- freestanding (100) film of orthorhombic TiO2 (brookite, space group Pbca) with a thickness of 6 cation layers, Miller indices refer to a 9.2 × 5.4 × 5.1 Å cell, 1 O per 28 Å² cell on each surface replaced by 2 F each: PBEsol on r2SCAN+rVV10 geometries (remark: not checked against measurements; these methods wrongly put other TiO2 phases below rutile) energy relative to the bulk rutile (P42/mnm) phase and free HF and H2O at 0 K -9.8 meV per cation, relative energy of the corresponding bulk phase (bulk rutile, P42/mnm, taken as zero) -41.9 meV per cation